Simulation summary

rhombohedral Hf5Sc3As8 in R-3m by r2SCAN meta-GGA -> absorption of a small sphere in water (400 to 700 nm) 15 μm²/μm³, absorption of a small sphere in water (700 to 1350 nm) 13 μm²/μm³
monoclinic Tl2Li3Br5 in C2/m by r2SCAN+rVV10 -> nearest neighbours (Li–Br) 2.48 Å, nearest neighbours (Tl–Br) 3.30 Å